First-principles data

compound & symmetry & system & theory & remark & result \\
\hline
Au$_2$InSn$_2$Sb & R3m & - & GGA-PBEsol & - & density of states within about 0.4 eV of the Fermi level 0.410 states/eV per atom \\
Pt2PdB & Cmcm & (100) surface, 8.4 Å film & HSE & - & work function 5.16 eV \\
Ti$_4$CuBi$_2$(101) & I4/mcm & 10.9 Å thin film & r²SCAN & - & mean distance to the nearest neighbour 2.619 Å; distance between the film's outermost nuclei 9.915 Å; shortest distance between two atoms 2.387 Å \\
InTaOBr$_4$ & C2 & isolated sheet, number of layers: 2 & GGA-PBEsol & - & theoretical band gap 0.92 eV \\
TiHf$_2$TaSe$_8$ & P2/m & hafnium-site vanadium (site 1 of 2), on 1 of 4 sublattice sites & rVV10 & - & substitution energy 2.01 eV \\
Y$_2$Au$_2$Si$_3$ & P2$_1$/m & neutral vacant silicon site (3-fold site), 28-atom supercell & GGA-PBEsol & - & density of states within about 0.4 eV of the Fermi level 0.321 states/eV per atom \\
TaW2ReSe8 & Pmm2 & - & HSE06+D3(BJ) & - & spin polarisation near the Fermi level 18.63 %; largest spin moment on one atom 0.431 μB \\
Sn$_4$S$_4$Se$_3$Te & Pm & neutral vacant sulfur site (site 4 of 4), 24 atoms per supercell, pure elements as reference & r²SCAN & doubtful: it includes the strain energy of another functional's geometry & formation energy 1.69 eV \\
MnFe2Si & Fm-3m & Cr substituting for Si, 1 in 8 & r2SCAN+rVV10 & doubtful: it includes the strain energy of another functional's geometry & substitution energy 2.90 eV \\
Hf$_2$InN(11-20) & R3m & 9.6 Å thin film & TASK & - & density of states within about 0.2 eV of the Fermi level 0.411 states/eV per atom \\
Ni$_3$Cu(110) & P4/mmm & 8.7 Å thin film & r2SCAN+rVV10 & - & work function 4.93 eV \\
Pd$_4$CuAgSn$_8$ & C2/m & - & GGA-PBEsol & - & density 8.719 g/cm³; mean distance to the nearest neighbour 2.689 Å; lattice constant a 18.37 Å; lattice constant b 4.316 Å; lattice constant c 7.496 Å; β of the conventional cell 97.65 ° \\
TaGa$_2$Al(100) & I4/mmm & 3.8 Å thin film & HSE & doubtful & density of states within about 0.2 eV of the Fermi level 0.738 states/eV per atom \\
MgZn$_3$SSe$_3$(11-20) & P3m1 & 6.0 Å thin film & r²SCAN & - & surface energy 0.43 J/m² \\
rubidium hexafluoridobromate(V) & R-3m & (11-20) slab, 3.9 Å thin film & GGA-PBEsol & - & ionization energy 8.31 eV \\
Ta$_2$W$_2$S$_7$Te & P3m1 & sulfur-site phosphorus (site 5 of 7), on 1 of 21 sublattice sites & r2SCAN+D3(BJ) & - & substitution energy 2.27 eV \\